Computed values

free-standing (111) slab of monoclinic (P21/c) HfO2 with 6 cation layers, bare, doped with 2 N for O and 1 O vacancy per 49 Å² cell, dopants in the second cation layer | PBEsol on r2SCAN+rVV10 geometries (remark: the same calculation in r2SCAN+rVV10 missed its lab check; includes a lasting rearrangement of the host; includes a move of the O vacancy to the surface) | segregation energy from the film's middle (negative if favorable): -0.360 eV per N
a free-standing (110) film of 6 cation layers cut from rutile (P42/mnm) SnO2, 2×1 cell, bare, doped with 2 N for O and 1 O vacancy per 43 Å² cell, dopants in the outermost cation layer | PBEsol on r2SCAN+rVV10 geometries (remark: the same calculation in r2SCAN+rVV10 missed its lab check) | segregation energy from the film's middle (negative if favorable): -1.083 eV per N